Simulation summary

Rh3SmB2 in P6/mmm, no. 191 | GGA-PBE | ΔEf: -0.69 eV per atom
KNiCl3 in Pm-3m | r2SCAN+U | ΔEf: -1.49 eV per atom
SrBaI3 in Cc, no. 9 | r2SCAN+rVV10 | ΔEf: -1.81 eV per atom
NaF in R3m, no. 160 | HSE | ΔEf: -2.80 eV per atom [observed: NaF (rocksalt, Fm-3m): formation enthalpy = -576.5 kJ/mol (298 K)]